crystal & symmetry & system & theory & remark & CBM effective mass [m_e] & experimental value \\
\hline
pyrophanite (MnTiO3) & - & - & PBE & doubtful & 2.50 & - \\
ordered Sn0.5Si0.5O2 & #31 & - & PBE & - & 0.28 & - \\
Sr2InTaO6 & Fm-3m & - & mBJ & - & 1.93 & - \\
Li2TaNbO6 & R3 & +2.4% uniaxial strain along [0001] & PBEsol & - & 1.25 & - \\
HfZrNi2Sn2 & #160 & ε_[0001] = +2%, uniaxial & SCAN & - & 0.54 & - \\
CaSrZr2O6 & #65 & - & r2SCAN & - & 0.55 & - \\
SiGe3O8 & C2 & - & GLLB-SC & - & 0.59 & - \\
Al2B3N3P2 & #8 & pressurized to 5 GPa & PBE & - & 0.46 & - \\
LaYLu2O6 & Pm & +1% uniaxial strain along [100] & revTPSS & - & 0.52 & - \\
rocksalt RbH & #225 & - & LDA & - & 0.44 & - \\
MoWSSe3 & P3m1 & +1.5% uniaxial strain along [0001] & rev-vdW-DF2 & doubtful & 0.58 & - \\
wurtzite AlAs & P63mc & - & PBEsol & - & 0.29 & AlAs (F-43m): electron mass 0.71 m_e (density-of-states, X minimum) \\